With r²SCAN, we obtain for a small electron polaron in V3Ba5O12F apatite an EST of 0.89 eV, a level position below the CBM of 1.94 eV, a lattice deformation energy of 1.05 eV and a barrier height for site-to-site hopping of 0.40 eV. With r²SCAN, we obtain for a small electron polaron in AlBeLa3S7 (P6_3) (remark: no self-trapped carrier was found) an EST of 0.00 eV. With r²SCAN, we obtain for a self-trapped hole in MgZn2N2 (P-3m1) (remark: no self-trapped carrier was found) an EST of 0.00 eV. Calculations on a small electron polaron in Te (R-3) with r2SCAN+rVV10 (remark: no self-trapped carrier was found) yield an EST of 0.00 eV. With r²SCAN, we obtain for a self-trapped electron in Ca2SiS4 (Pnma) an EST of 0.03 eV, a level position below the CBM of 0.62 eV and a lattice deformation energy of 0.59 eV. Calculations on a small electron polaron in Ba3AlB3O9 (R-3) with r²SCAN yield an EST of 0.78 eV, a level position below the CBM of 2.55 eV and a lattice deformation energy of 1.77 eV. Calculations on a self-trapped electron in cubic BAs (F-43m) with r²SCAN (remark: no self-trapped carrier was found) yield an EST of 0.00 eV. With r2SCAN+rVV10, we obtain for a self-trapped electron in Hg3ZnS4 (P-43m) (remark: no self-trapped carrier was found) an EST of 0.00 eV. With r²SCAN, we obtain for a small hole polaron in α-Zn2BaAs2 (remark: no self-trapped carrier was found) an EST of 0.00 eV. With r²SCAN, we obtain for a small hole polaron in BaGe4O9 (P321) (remark: The perfect crystal gains by a distortion that a defect or a carrier set off in another calculation, so it is probably unstable at 0 K, and these numbers are for the undistorted form) an EST of 0.94 eV, a height of the level above the top of the valence band of 2.38 eV and a lattice deformation energy of 1.44 eV. Calculations on a self-trapped electron in Li2HfO3 (C2/c) with r²SCAN yield an EST of 0.32 eV, a level position below the CBM of 1.75 eV, a lattice deformation energy of 1.43 eV and a barrier height for site-to-site hopping of 0.22 eV. With r²SCAN, we obtain for a small hole polaron in NbCu3Se2S2 (Cmm2) (remark: no self-trapped carrier was found) an EST of 0.00 eV. Calculations on a small electron polaron in scheelite-type WCaO4 with r²SCAN yield an EST of 0.82 eV, a level position below the CBM of 1.87 eV, a lattice deformation energy of 1.05 eV and a barrier height for site-to-site hopping of 0.31 eV. With r²SCAN, we obtain for a small electron polaron in Al2Ca5P6 (Pbam) an EST of 0.14 eV, a level position below the CBM of 0.77 eV and a lattice deformation energy of 0.63 eV. With r2SCAN+rVV10, we obtain for a small hole polaron in ICl3 (P2_1/c) an EST of 0.30 eV, a height of the level above the top of the valence band of 0.98 eV, a lattice deformation energy of 0.68 eV and a barrier height for site-to-site hopping of 0.16 eV. Calculations on a self-trapped electron in HgCd2Te3 (Cmc21) with r2SCAN+rVV10 (remark: no self-trapped carrier was found) yield an EST of 0.00 eV. With r²SCAN, we obtain for a small hole polaron in AlGaSrS4 (P4/nbm) an EST of 0.10 eV, a height of the level above the top of the valence band of 0.78 eV and a lattice deformation energy of 0.68 eV. Calculations on a small hole polaron in InMg2PN4 (Pmn2_1) with r²SCAN yield an EST of 0.11 eV, a height of the level above the top of the valence band of 0.57 eV and a lattice deformation energy of 0.46 eV. Calculations on a small hole polaron in AlGa7O12 (P-1) with r²SCAN yield an EST of 0.63 eV, a height of the level above the top of the valence band of 1.80 eV and a lattice deformation energy of 1.17 eV. With r²SCAN, we obtain for a self-trapped hole in BaCuSi2P3 (P21/m) (remark: no self-trapped carrier was found) an EST of 0.00 eV. Calculations on a small electron polaron in K2OHBr (P2_1/m) with r²SCAN (remark: no self-trapped carrier was found) yield an EST of 0.00 eV. With r²SCAN, we obtain for a small hole polaron in ZrPO4F (C2/c) an EST of 0.98 eV, a height of the level above the top of the valence band of 2.55 eV, a lattice deformation energy of 1.57 eV and a barrier height for site-to-site hopping of 0.19 eV. Calculations on a self-trapped electron in InAlSb2 (I-42d) with r2SCAN+rVV10 (remark: no self-trapped carrier was found) yield an EST of 0.00 eV. Calculations on a small hole polaron in AuAg3SeS (I2_13) with r²SCAN (remark: no self-trapped carrier was found) yield an EST of 0.00 eV.